[r2SCAN meta-GGA] Mn2FePd3Ni6 in Amm2, neutral Ni vacancy (next to 2 Fe, 2 Mn, 4 Ni and 4 Pd), 24-atom cell, from the pure elements: defect formation energy = 1.71 eV
[optB88-vdW] B1 AgBr, neutral copper interstitial, 32-atom cell, Br-rich (remark: doubtful: it includes the strain energy of another functional's geometry): defect formation energy = 1.57 eV
[DFT (PBEsol)] Zr2Ti2VC5 in R-3m, neutral Ti vacancy, 40-atom cell, from the pure elements: defect formation energy = 8.55 eV
[r2SCAN meta-GGA] Rh₃Y₇ in P6₃mc, no. 186, neutral yttrium-site vacancy (site 2 of 3), 40-atom cell, Y-rich: defect formation energy = 2.90 eV